Relaxed structures from a DFT study of Na on Al's site in GaAlSb2 (P-4m2)

They can include metastable forms and reference structures, such as a clean host or a free molecule. Learned potentials proposed many of the starting structures, and made any amorphous part.

A periodic cell (Al11Ga12NaSb24), relaxed in r2SCAN+rVV10 with forces of up to 0.15 eV/Å left:
48
Lattice="-4.3383 -8.6766 -6.1288 4.3383 -8.6766 6.1288 -8.6766 4.3383 6.1288" pbc="T T T"
Al -6.476 -6.542 -3.185
Na -2.04 -6.055 -2.714
Sb -6.505 -4.384 -1.597
Sb -2.159 -13.035 -1.538
Sb -6.509 -8.665 -1.545
Sb -2.163 -8.698 -1.494
Sb -2.175 -3.763 -1.067
Ga -8.64 -4.345 -0.055
Ga -0.019 -13.124 0.004
Ga -4.327 -8.711 -0.031
Ga -0.028 -8.74 -0.004
Ga -4.457 -4.305 0.077
Sb -4.354 -10.875 1.516
Sb -0.009 -10.915 1.509
Sb -8.657 -6.528 1.483
Sb -4.337 -6.536 1.521
Sb 0.015 -6.53 1.505
Sb -8.704 -2.23 1.475
Sb 0.097 -15.227 1.584
Sb -4.372 -2.103 1.603
Sb 0.084 -2.084 1.601
Al -6.522 -10.876 3.046
Al -2.171 -10.862 3.033
Al -2.151 -6.504 3.028
Al -6.591 -2.193 3.025
Al -10.762 -6.477 3.094
Al -6.514 -6.543 3.055
Al -2.141 -2.158 3.053
Sb -2.161 -8.681 4.548
Sb -6.507 -13.053 4.58
Sb -6.521 -8.719 4.596
Sb 2.182 -8.678 4.61
Sb -6.54 -4.363 4.585
Sb -2.176 -4.344 4.57
Sb -6.524 -0.005 4.574
Ga -8.661 -12.976 6.126
Ga -4.311 -8.78 6.077
Ga -0.017 -8.69 6.098
Ga -4.359 -4.371 6.082
Ga -0.003 -4.344 6.088
Ga -4.346 -0.02 6.086
Ga -8.571 0.061 6.226
Sb -4.337 -6.566 7.583
Sb -0.023 -6.515 7.622
Sb -4.34 -2.2 7.613
Al -6.501 -6.504 9.109
Al -2.196 -6.52 9.149
Al -6.495 -2.168 9.158

A periodic cell (Al11Ga12NaSb24, atomic moments summing to 1 μB), relaxed in r2SCAN+rVV10:
48
Lattice="-4.3383 -8.6766 -6.1288 4.3383 -8.6766 6.1288 -8.6766 4.3383 6.1288" pbc="T T T"
Al -6.486 -6.544 -3.171
Na -2.061 -6.045 -2.747
Sb -6.505 -8.683 -1.563
Sb -6.526 -4.384 -1.602
Sb -2.165 -12.985 -1.527
Sb -2.161 -8.691 -1.518
Sb -2.19 -3.747 -1.084
Ga -0.001 -17.33 0.011
Ga -0.018 -13.108 0.014
Ga -4.328 -8.735 -0.036
Ga -8.656 -4.356 -0.041
Ga -4.471 -4.37 0.055
Sb -4.353 -10.889 1.523
Sb -0.007 -10.91 1.513
Sb -4.333 -6.571 1.513
Sb -8.651 -6.547 1.474
Sb 0.012 -6.545 1.503
Sb -8.66 -2.236 1.474
Sb -4.335 -2.157 1.548
Sb 0.068 -15.231 1.568
Sb 0.075 -2.128 1.575
Al -2.172 -10.848 3.046
Al -6.51 -6.546 3.049
Al -2.153 -6.507 3.038
Al -6.548 -2.186 3.014
Al -6.523 -10.867 3.059
Al -10.768 -6.464 3.075
Al -2.137 -2.182 3.051
Sb -6.516 -13.042 4.595
Sb -6.522 -8.709 4.606
Sb -2.163 -8.68 4.572
Sb 2.183 -8.586 4.594
Sb -6.514 -4.364 4.57
Sb -2.173 -4.353 4.589
Sb -6.515 -0.018 4.565
Ga -4.324 -8.756 6.102
Ga -0.001 -8.688 6.102
Ga -8.691 -4.396 6.103
Ga -4.357 -4.378 6.102
Ga -0.003 -4.361 6.111
Ga -4.336 -0.037 6.081
Ga -8.582 0.02 6.207
Sb -4.345 -6.565 7.617
Sb -0.029 -6.533 7.635
Sb -4.335 -2.2 7.618
Al -6.515 -6.397 9.142
Al -2.196 -6.51 9.175
Al -6.496 -2.103 9.16

A periodic cell (Al11Ga12NaSb24, charge -1, atomic moments summing to 0.5 μB), relaxed in r2SCAN+rVV10:
48
Lattice="-4.3383 -8.6766 -6.1288 4.3383 -8.6766 6.1288 -8.6766 4.3383 6.1288" pbc="T T T"
Al -6.478 -6.553 -3.171
Na -2.096 -5.997 -2.794
Sb -2.171 -12.986 -1.551
Sb -6.506 -4.391 -1.595
Sb -6.495 -8.675 -1.541
Sb -2.154 -8.593 -1.521
Sb -2.164 -3.76 -1.064
Ga -0.034 -13.13 0.003
Ga -0.037 -8.76 -0.005
Ga -4.298 -8.745 -0.027
Ga -8.643 -4.356 -0.04
Ga -4.451 -4.339 0.08
Sb 0.059 -15.244 1.537
Sb -4.356 -10.891 1.526
Sb 0.001 -10.925 1.506
Sb -4.335 -6.561 1.515
Sb -8.667 -6.527 1.498
Sb 0.021 -6.548 1.501
Sb -8.689 -2.224 1.464
Sb -4.364 -2.135 1.586
Sb 0.087 -2.108 1.603
Al -2.164 -10.872 3.039
Al -2.148 -6.502 3.03
Al -6.58 -2.183 3.025
Al -6.523 -10.878 3.061
Al -6.51 -6.545 3.057
Al -10.771 -6.418 3.135
Al -2.142 -2.168 3.059
Sb -2.15 -8.681 4.538
Sb -6.511 -13.055 4.585
Sb -6.521 -8.712 4.596
Sb 2.183 -8.636 4.571
Sb -6.539 -4.36 4.578
Sb -2.176 -4.348 4.582
Sb -6.52 -0.009 4.576
Ga -4.299 -8.779 6.078
Ga -0.001 -8.705 6.093
Ga 4.333 -8.673 6.122
Ga -4.366 -4.376 6.095
Ga -0.002 -4.363 6.108
Ga -4.337 -0.019 6.096
Ga -8.569 0.038 6.239
Sb -4.34 -6.572 7.59
Sb -0.022 -6.54 7.622
Sb -4.338 -2.197 7.616
Al -6.503 -6.465 9.132
Al -2.194 -6.523 9.158
Al -6.498 -2.122 9.169

A periodic cell (Al11Ga12NaSb24), relaxed in r2SCAN+rVV10:
48
Lattice="-4.3383 -8.6766 -6.1288 4.3383 -8.6766 6.1288 -8.6766 4.3383 6.1288" pbc="T T T"
Al -6.487 -6.521 -3.188
Na -2.187 -6.143 -2.722
Sb -2.179 -13.023 -1.559
Sb -6.502 -8.648 -1.551
Sb -6.512 -4.366 -1.586
Sb -2.157 -8.737 -1.466
Sb -2.162 -3.807 -1.117
Ga -0.036 -13.105 -0.033
Ga -4.331 -8.71 -0.021
Ga -0.013 -8.737 0.001
Ga -8.647 -4.299 -0.031
Ga -4.441 -4.291 0.064
Sb 0.043 -15.223 1.516
Sb -4.364 -10.87 1.527
Sb -0.016 -10.92 1.499
Sb -8.653 -6.497 1.486
Sb -4.336 -6.522 1.514
Sb 0.009 -6.524 1.498
Sb -8.735 -2.191 1.52
Sb -4.37 -2.093 1.591
Sb 0.065 -2.078 1.58
Al -2.173 -10.852 3.033
Al -2.154 -6.492 3.027
Al -6.587 -2.168 3.023
Al -2.146 -2.144 3.05
Al -6.531 -10.861 3.055
Al -10.777 -6.471 3.067
Al -6.508 -6.523 3.055
Sb -2.171 -8.671 4.547
Sb -6.506 -13.038 4.585
Sb -6.517 -8.697 4.595
Sb 2.163 -8.683 4.576
Sb -6.535 -4.341 4.581
Sb -2.177 -4.328 4.567
Sb -6.516 0.013 4.578
Ga -4.314 -8.763 6.089
Ga -0.019 -8.68 6.086
Ga -4.356 -4.348 6.082
Ga -0.009 -4.332 6.09
Ga -4.336 0.012 6.086
Ga -8.577 0.062 6.213
Sb -4.336 -6.542 7.581
Sb -0.031 -6.507 7.616
Sb -4.338 -2.174 7.609
Al -6.507 -6.513 9.093
Al -6.5 -2.161 9.146
Al -2.196 -6.505 9.151
Ga -4.347 -4.313 12.219

A periodic cell (Al11Ga12NaSb24), relaxed in r2SCAN+rVV10:
48
Lattice="-4.3383 -8.6766 -6.1288 4.3383 -8.6766 6.1288 -8.6766 4.3383 6.1288" pbc="T T T"
Al -6.485 -6.514 -3.151
Na -2.161 -6.248 -2.642
Sb -2.18 -13.037 -1.515
Sb -6.51 -8.646 -1.519
Sb -6.517 -4.362 -1.547
Sb -2.18 -8.817 -1.392
Sb -2.174 -3.845 -1.141
Ga -0.008 -17.309 0.005
Ga -0.028 -13.096 0.01
Ga -4.359 -8.712 0.035
Ga -0.013 -8.731 0.036
Ga -8.657 -4.29 -0.003
Ga -4.433 -4.276 0.087
Ga 0.072 -4.26 0.101
Sb -0.014 -10.912 1.54
Sb -8.662 -6.494 1.508
Sb -4.339 -6.509 1.543
Sb 0.001 -6.51 1.52
Sb -8.746 -2.175 1.54
Sb 0.059 -15.208 1.573
Sb -4.374 -10.877 1.576
Sb -4.371 -2.093 1.621
Sb 0.052 -2.076 1.606
Al -6.597 -2.156 3.041
Al -6.548 -10.86 3.089
Al -2.174 -10.849 3.07
Al -10.788 -6.503 3.087
Al -6.517 -6.515 3.077
Al -2.157 -6.489 3.057
Al -2.15 -2.144 3.085
Sb -6.517 -13.035 4.618
Sb -6.523 -8.688 4.617
Sb -2.168 -8.664 4.58
Sb 2.166 -8.675 4.616
Sb -6.546 -4.332 4.601
Sb -2.179 -4.327 4.601
Sb -6.532 0.019 4.606
Ga -4.319 -8.752 6.109
Ga -0.017 -8.675 6.123
Ga -4.367 -4.339 6.103
Ga -0.015 -4.333 6.129
Ga -4.35 0.015 6.109
Sb -4.341 -6.532 7.602
Sb -4.35 -2.169 7.635
Sb -0.032 -6.505 7.658
Al -6.503 -6.494 9.124
Al -2.206 -6.5 9.18
Al -6.51 -2.166 9.174

A periodic cell (Al11Ga12NaSb24, charge -1, atomic moments summing to 0.5 μB), relaxed in r2SCAN+rVV10:
48
Lattice="-4.3383 -8.6766 -6.1288 4.3383 -8.6766 6.1288 -8.6766 4.3383 6.1288" pbc="T T T"
Al -6.487 -6.555 -3.169
Na -2.13 -6.163 -2.873
Sb -6.483 -4.402 -1.583
Sb -2.189 -12.999 -1.55
Sb -6.491 -8.663 -1.518
Sb -2.167 -8.652 -1.467
Sb -2.157 -3.923 -1.147
Ga -0.052 -13.123 -0.006
Ga -0.035 -8.757 0.024
Ga -4.311 -8.746 0.017
Ga -8.625 -4.344 -0.041
Ga -4.418 -4.322 0.088
Sb 0.019 -15.253 1.505
Sb -0.007 -10.938 1.518
Sb -8.667 -6.51 1.512
Sb -4.341 -6.547 1.536
Sb 0.03 -6.533 1.507
Sb -8.659 -2.21 1.462
Sb -4.368 -10.901 1.558
Sb -4.337 -2.132 1.598
Sb 0.069 -2.098 1.6
Al -2.14 -6.49 3.032
Al -6.557 -2.171 3.029
Al -6.533 -10.877 3.089
Al -2.166 -10.875 3.059
Al -6.513 -6.531 3.076
Al -10.788 -6.434 3.127
Al -2.132 -2.16 3.083
Sb -2.145 -8.668 4.543
Sb -6.514 -13.056 4.612
Sb -6.524 -8.701 4.617
Sb 2.161 -8.681 4.563
Sb -6.548 -4.344 4.596
Sb -2.182 -4.344 4.603
Sb -6.524 -0.002 4.595
Ga -4.292 -8.76 6.082
Ga -0.002 -8.705 6.106
Ga 4.304 -8.685 6.101
Ga -4.374 -4.364 6.112
Ga -0.008 -4.365 6.125
Ga -4.341 -0.004 6.11
Ga -8.59 0.056 6.24
Sb -4.354 -6.564 7.604
Sb -0.041 -6.541 7.644
Sb -4.341 -2.185 7.635
Al -6.516 -6.516 9.155
Al -2.212 -6.519 9.174
Al -6.503 -2.149 9.184

A periodic cell (Al11Ga12NaSb24, charge -1, atomic moments summing to 0.5 μB), relaxed in r2SCAN+rVV10:
48
Lattice="-4.3383 -8.6766 -6.1288 4.3383 -8.6766 6.1288 -8.6766 4.3383 6.1288" pbc="T T T"
Al -6.503 -6.527 -3.175
Na -2.174 -6.38 -2.906
Sb -2.21 -13.005 -1.574
Sb -6.483 -4.38 -1.582
Sb -6.503 -8.643 -1.527
Sb -2.185 -8.773 -1.403
Sb -2.164 -4.073 -1.286
Ga -0.073 -13.081 -0.034
Ga -4.354 -8.727 0.044
Ga -0.014 -8.732 0.025
Ga -8.621 -4.31 -0.039
Ga -4.386 -4.282 0.057
Ga 0.04 -4.248 0.069
Sb -0.026 -15.221 1.462
Sb -0.014 -10.917 1.513
Sb -8.662 -6.489 1.501
Sb -4.348 -6.507 1.523
Sb 0.012 -6.498 1.48
Sb -8.653 -2.178 1.467
Sb -4.387 -10.892 1.57
Sb -4.33 -2.112 1.585
Sb 0.041 -2.08 1.568
Al 2.146 -10.855 3.032
Al -2.147 -6.478 3.02
Al -6.545 -2.141 3.021
Al -6.554 -10.87 3.098
Al -2.173 -10.854 3.056
Al -10.809 -6.46 3.076
Al -6.513 -6.515 3.071
Al -2.135 -2.143 3.08
Sb 2.134 -8.676 4.546
Sb -2.161 -8.648 4.542
Sb -6.523 -13.042 4.622
Sb -6.533 -8.682 4.612
Sb -6.545 -4.321 4.581
Sb -2.19 -4.331 4.593
Sb -6.536 0.018 4.596
Ga -4.306 -8.727 6.087
Ga -0.016 -8.678 6.104
Ga 4.275 -8.658 6.078
Ga -4.377 -4.345 6.107
Ga -0.018 -4.342 6.116
Ga -4.35 0.017 6.103
Sb -4.369 -6.535 7.611
Sb -0.056 -6.513 7.641
Sb -4.351 -2.165 7.628
Al -2.222 -6.497 9.175
Al -6.526 -2.155 9.16

A periodic cell (Al11Ga12NaSb24, charge -2), relaxed in r2SCAN+rVV10 with forces of up to 0.17 eV/Å left:
48
Lattice="-4.3383 -8.6766 -6.1288 4.3383 -8.6766 6.1288 -8.6766 4.3383 6.1288" pbc="T T T"
Al -6.486 -6.574 -3.18
Na -2.171 -5.685 -2.722
Sb -2.165 -12.91 -1.557
Sb -6.482 -8.704 -1.56
Sb -2.121 -8.446 -1.567
Sb -6.521 -4.419 -1.592
Sb -2.159 -3.459 -0.87
Ga -4.257 -8.782 -0.064
Ga -0.038 -13.165 0.012
Ga -0.045 -8.777 -0.004
Ga -8.65 -4.358 -0.017
Ga -4.422 -4.417 0.035
Ga -0.026 -0.031 -0.005
Sb 0.077 -15.275 1.55
Sb -4.345 -10.924 1.502
Sb 0.011 -10.948 1.5
Sb -4.343 -6.616 1.498
Sb 0.033 -6.574 1.511
Sb -8.671 -6.538 1.506
Sb -8.763 -2.239 1.524
Sb -4.406 -2.213 1.568
Sb 0.106 -2.161 1.595
Al -2.157 -10.903 3.036
Al -2.156 -6.533 3.022
Al -6.596 -2.176 3.031
Al -2.157 -2.191 3.017
Al -6.511 -10.882 3.052
Al -6.506 -6.553 3.058
Al -10.775 -6.321 3.155
Sb -2.149 -8.712 4.54
Sb 2.192 -8.588 4.526
Sb -6.513 -13.057 4.584
Sb -6.52 -8.722 4.599
Sb -6.537 -4.365 4.58
Sb -2.177 -4.362 4.564
Sb -6.512 -0.019 4.581
Ga -4.296 -8.816 6.096
Ga 0.021 -8.765 6.083
Ga -4.356 -4.387 6.089
Ga 0 -4.403 6.095
Ga -4.319 -0.029 6.088
Ga -8.585 -0.02 6.209
Sb -4.335 -6.584 7.578
Sb -0.023 -6.587 7.604
Sb -4.332 -2.203 7.612
Al -6.489 -6.456 9.133
Al -2.19 -6.531 9.159
Al -6.492 -2.053 9.179

A periodic cell (Al11Ga12NaSb24), relaxed in r2SCAN+rVV10 with forces of up to 0.10 eV/Å left:
48
Lattice="-4.3383 -8.6766 -6.1288 4.3383 -8.6766 6.1288 -8.6766 4.3383 6.1288" pbc="T T T"
Al -6.477 -6.522 -3.2
Na -2.175 -6.411 -2.706
Sb -2.182 -13.015 -1.563
Sb -6.505 -8.643 -1.551
Sb -6.493 -4.379 -1.589
Sb -2.175 -8.912 -1.305
Sb -2.156 -3.971 -1.215
Ga -0.043 -13.1 -0.032
Ga -4.393 -8.718 0.046
Ga 0.033 -8.733 0.046
Ga -8.626 -4.284 -0.04
Ga -4.412 -4.291 0.053
Sb 0.058 -15.222 1.51
Sb -0.003 -10.939 1.52
Sb -8.641 -6.485 1.478
Sb -4.345 -6.508 1.532
Sb 0.019 -6.504 1.502
Sb -8.734 -2.177 1.514
Sb -4.381 -10.9 1.565
Sb -4.34 -2.111 1.585
Sb 0.046 -2.08 1.564
Al -2.168 -10.853 3.043
Al -10.786 -6.469 3.031
Al -2.148 -6.49 3.029
Al -6.57 -2.153 2.999
Al -6.548 -10.872 3.087
Al -6.517 -6.519 3.073
Al -2.135 -2.154 3.068
Sb -2.158 -8.665 4.549
Sb -6.506 -13.052 4.607
Sb -6.518 -8.693 4.608
Sb 2.165 -8.702 4.557
Sb -6.532 -4.322 4.576
Sb -2.18 -4.335 4.585
Sb -6.52 0.011 4.577
Ga -4.303 -8.753 6.087
Ga 0 -8.694 6.083
Ga -4.363 -4.341 6.095
Ga -0.006 -4.339 6.098
Ga -4.342 0.015 6.087
Ga -8.595 0.072 6.197
Sb -4.335 -6.541 7.583
Sb -0.029 -6.521 7.618
Sb -4.341 -2.164 7.618
Al -6.494 -6.545 9.113
Al -2.196 -6.505 9.152
Al -6.5 -2.171 9.16
Ga -4.364 -4.311 12.209

A periodic cell (Al23Ga24NaSb48), relaxed in r2SCAN+rVV10:
96
Lattice="8.6766 0 -12.2576 4.3383 13.0149 -6.1288 8.6766 4.3383 12.2576" pbc="T T T"
Al 10.884 10.867 -15.302
Sb 10.848 8.693 -13.766
Sb 10.845 13.06 -13.799
Sb 15.212 12.622 -13.48
Ga 8.684 8.687 -12.229
Ga 13.014 8.69 -12.25
Ga 12.966 13.082 -12.223
Sb 8.633 2.208 -10.758
Sb 8.702 6.516 -10.716
Sb 12.994 6.532 -10.697
Sb 8.684 10.873 -10.731
Sb 13.033 10.852 -10.723
Sb 17.356 15.236 -10.747
Al 6.529 6.527 -9.183
Al 6.523 10.886 -9.169
Al 10.847 10.851 -9.193
Al 15.199 10.88 -9.173
Na 10.905 1.819 -9.142
Al 10.832 6.494 -9.115
Sb 6.535 4.35 -7.657
Sb 10.875 4.274 -7.69
Sb 10.893 13.014 -7.681
Sb 6.523 8.704 -7.646
Sb 10.855 8.697 -7.641
Sb 15.19 8.703 -7.633
Sb 6.504 13.048 -7.623
Sb 15.202 13.045 -7.631
Ga 8.738 4.416 -6.169
Ga 8.715 13.056 -6.151
Ga 4.355 0.033 -6.124
Ga 4.379 4.358 -6.119
Ga 12.958 4.432 -6.133
Ga 4.357 8.718 -6.113
Ga 8.68 8.711 -6.112
Ga 13.013 8.713 -6.114
Ga 13.021 13.049 -6.118
Ga 17.373 13.037 -6.106
Sb 4.362 2.197 -4.592
Sb 8.699 2.242 -4.605
Sb 4.352 6.535 -4.605
Sb 8.688 6.539 -4.592
Sb 13.037 6.56 -4.568
Sb 4.349 10.901 -4.614
Sb 8.696 10.889 -4.603
Sb 13.021 10.889 -4.6
Sb 17.369 10.872 -4.587
Sb 13.086 15.205 -4.582
Sb 17.391 15.212 -4.588
Al 6.529 2.183 -3.058
Al 10.86 2.187 -3.058
Al 6.517 6.485 -3.067
Al 6.511 10.774 -3.072
Al 10.853 10.875 -3.053
Al 15.185 10.872 -3.065
Al 2.194 2.191 -3.045
Al 2.188 6.519 -3.048
Al 10.852 6.538 -3.047
Al 15.198 6.533 -3.038
Al 15.239 15.198 -3.032
Sb 15.16 4.33 -1.55
Sb 6.516 4.336 -1.504
Sb 2.157 4.36 -1.504
Sb 10.847 4.357 -1.515
Sb 6.515 8.611 -1.493
Sb 10.846 8.709 -1.508
Sb 15.169 8.718 -1.528
Sb 10.876 13.042 -1.507
Sb 15.199 13.026 -1.504
Ga 4.323 4.381 0.015
Ga 8.68 4.35 0.02
Ga 13.017 4.358 0.007
Ga 17.299 4.422 -0.007
Ga 8.683 8.692 0.018
Ga 13.014 8.697 0.011
Ga 17.311 8.683 0.007
Ga 13.035 13.043 0.027
Ga 8.752 13.016 0.081
Sb 4.52 2.194 1.442
Sb 8.656 6.521 1.543
Sb 12.962 6.528 1.53
Sb 13.037 10.867 1.538
Sb 13.027 15.214 1.549
Sb 8.729 10.824 1.598
Al 15.169 6.549 2.994
Al 6.563 2.21 3.072
Al 6.492 6.525 3.086
Al 10.818 6.518 3.08
Al 10.901 10.842 3.118
Al 10.831 15.182 3.055
Sb 6.503 4.362 4.645
Sb 10.85 4.356 4.63
Sb 10.867 8.673 4.64
Sb 10.862 13.032 4.624
Ga 8.678 4.365 6.15
Ga 8.688 8.699 6.149
Sb 8.693 6.535 7.679

A periodic cell (Al23Ga24NaSb48, charge -1, atomic moments summing to 0.5 μB), relaxed in r2SCAN+rVV10:
96
Lattice="8.6766 0 -12.2576 4.3383 13.0149 -6.1288 8.6766 4.3383 12.2576" pbc="T T T"
Al 10.881 10.844 -15.309
Sb 10.855 8.663 -13.778
Sb 10.871 13.019 -13.774
Sb 15.194 13.07 -13.79
Ga 8.688 8.661 -12.251
Ga 13.078 12.942 -12.281
Ga 8.703 13.008 -12.263
Ga 8.674 0.029 -12.232
Ga 13.013 8.661 -12.233
Sb 13.028 6.462 -10.754
Sb 8.692 2.163 -10.713
Sb 8.682 6.484 -10.738
Sb 8.68 10.843 -10.729
Sb 13.013 10.821 -10.701
Sb 17.364 15.136 -10.724
Al 6.526 6.505 -9.181
Al 10.86 6.603 -9.229
Al 6.514 10.849 -9.182
Al 15.19 10.829 -9.176
Al 10.854 10.892 -9.193
Al 15.196 15.183 -9.189
Na 10.88 2.634 -8.927
Sb 6.505 4.313 -7.672
Sb 10.858 13.042 -7.652
Sb 6.514 8.676 -7.64
Sb 10.852 8.747 -7.632
Sb 15.188 8.663 -7.632
Sb 6.519 13.009 -7.63
Sb 15.197 13.012 -7.645
Sb 10.846 4.902 -7.214
Ga 4.359 4.324 -6.115
Ga 4.355 8.69 -6.098
Ga 8.679 8.695 -6.113
Ga 13.023 8.684 -6.111
Ga 13.022 13.032 -6.131
Ga 17.367 13.016 -6.123
Ga 8.709 13.051 -6.117
Ga 13.12 4.343 -6.023
Ga 8.574 4.351 -6.024
Sb 8.697 2.122 -4.612
Sb 4.358 2.159 -4.594
Sb 4.347 6.509 -4.595
Sb 4.372 10.863 -4.585
Sb 8.676 10.867 -4.599
Sb 13.01 10.869 -4.602
Sb 17.363 10.851 -4.596
Sb 13.066 15.192 -4.593
Sb 17.389 15.185 -4.592
Sb 8.648 6.564 -4.539
Sb 13.063 6.552 -4.528
Al 6.537 2.178 -3.069
Al 2.178 6.478 -3.05
Al 10.841 10.856 -3.058
Al 15.182 10.859 -3.074
Al 10.848 15.157 -3.136
Al 15.224 15.184 -3.058
Al 2.189 2.157 -3.048
Al 10.852 6.508 -3.038
Al 15.235 6.526 -3.004
Al 6.488 6.554 -3.017
Al 6.524 10.894 -3.009
Sb 6.542 4.361 -1.552
Sb 2.178 4.325 -1.499
Sb 10.856 4.333 -1.511
Sb 15.196 4.325 -1.516
Sb 6.5 8.711 -1.487
Sb 10.839 8.689 -1.507
Sb 15.181 8.719 -1.516
Sb 10.83 13.026 -1.515
Sb 15.189 13.019 -1.513
Ga 4.397 4.255 -0.018
Ga 8.682 4.333 0.003
Ga 13.027 4.336 0.007
Ga 17.333 8.608 0.015
Ga 8.671 8.68 0.027
Ga 13.014 8.673 0.01
Ga 8.628 12.946 -0.009
Ga 13.002 13.011 -0.008
Sb 4.347 2.162 1.519
Sb 8.66 6.505 1.536
Sb 12.976 6.508 1.536
Sb 13.029 10.851 1.537
Sb 13.021 15.176 1.532
Sb 8.706 10.835 1.58
Al 15.193 6.477 2.999
Al 6.491 6.495 3.076
Al 10.823 6.497 3.074
Al 10.874 10.828 3.1
Al 10.85 15.174 3.071
Sb 6.514 4.308 4.589
Sb 10.854 4.335 4.623
Sb 10.859 8.661 4.633
Sb 10.867 13.014 4.624
Ga 8.673 4.326 6.132
Ga 8.683 8.67 6.145
Sb 8.693 6.501 7.665

A periodic cell (Al23Ga24NaSb48, charge -2), relaxed in r2SCAN+rVV10:
96
Lattice="8.6766 0 -12.2576 4.3383 13.0149 -6.1288 8.6766 4.3383 12.2576" pbc="T T T"
Al 10.883 10.85 -15.31
Sb 10.851 8.673 -13.772
Sb 10.876 13.027 -13.78
Sb 15.183 12.911 -13.71
Ga 8.702 13.017 -12.265
Ga 13.015 8.65 -12.23
Ga 8.682 8.656 -12.239
Ga 13.052 12.955 -12.233
Sb 8.561 2.17 -10.815
Sb 17.334 15.177 -10.772
Sb 8.696 6.489 -10.72
Sb 12.987 6.475 -10.726
Sb 8.673 10.845 -10.737
Sb 12.999 10.806 -10.698
Na 10.832 2.161 -9.2
Al 6.524 6.503 -9.184
Al 10.843 10.847 -9.188
Al 15.185 10.835 -9.178
Al 6.509 10.861 -9.18
Al 10.845 6.53 -9.125
Sb 6.538 4.326 -7.652
Sb 10.869 13.015 -7.693
Sb 15.191 13.019 -7.652
Sb 10.853 4.431 -7.585
Sb 6.515 8.68 -7.645
Sb 10.834 8.721 -7.635
Sb 15.178 8.67 -7.633
Sb 6.513 13.019 -7.627
Ga 4.375 4.328 -6.125
Ga 8.719 4.395 -6.11
Ga 12.982 4.399 -6.103
Ga 4.348 8.696 -6.111
Ga 8.68 8.705 -6.103
Ga 13.002 8.687 -6.113
Ga 13.011 13.041 -6.14
Ga 17.361 13.02 -6.127
Ga 8.732 13.06 -6.139
Sb 4.352 2.163 -4.597
Sb 8.688 2.169 -4.636
Sb 4.34 6.507 -4.607
Sb 8.66 6.547 -4.575
Sb 13.041 6.542 -4.556
Sb 4.367 10.868 -4.601
Sb 8.66 10.883 -4.601
Sb 12.996 10.875 -4.618
Sb 17.357 10.851 -4.598
Sb 13.075 15.192 -4.59
Sb 17.396 15.191 -4.601
Al 6.54 2.171 -3.082
Al 10.844 2.171 -3.08
Al 6.508 6.51 -3.058
Al 10.843 6.529 -3.053
Al 10.829 10.868 -3.063
Al 15.161 10.879 -3.089
Al 15.234 15.19 -3.058
Al 2.183 2.168 -3.046
Al 2.176 6.493 -3.05
Al 15.199 6.532 -3.028
Al 6.514 10.824 -3.004
Sb 6.535 4.344 -1.56
Sb 15.159 4.306 -1.566
Sb 2.173 4.335 -1.501
Sb 10.847 4.342 -1.529
Sb 6.493 8.638 -1.505
Sb 10.832 8.699 -1.51
Sb 15.164 8.732 -1.542
Sb 10.824 13.031 -1.516
Sb 15.188 13.023 -1.512
Ga 4.394 4.303 -0.015
Ga 8.678 4.335 -0.002
Ga 13.016 4.348 -0.005
Ga 17.302 4.364 -0.021
Ga 8.661 8.68 0.019
Ga 13.007 8.681 0.005
Ga 17.309 8.659 -0.01
Ga 8.639 12.955 0.018
Ga 12.998 13.016 -0.006
Sb 4.444 2.176 1.469
Sb 8.641 6.502 1.531
Sb 12.957 6.51 1.534
Sb 13.023 10.849 1.535
Sb 13.015 15.183 1.527
Sb 8.708 10.822 1.58
Al 6.536 2.174 3.023
Al 15.159 6.507 3.015
Al 10.809 15.163 3.026
Al 6.474 6.498 3.074
Al 10.801 6.502 3.071
Al 10.872 10.823 3.104
Sb 6.485 4.33 4.615
Sb 10.848 4.339 4.622
Sb 10.862 8.658 4.636
Sb 10.858 13.018 4.611
Ga 8.658 4.341 6.128
Ga 8.677 8.673 6.143
Sb 8.684 6.505 7.67
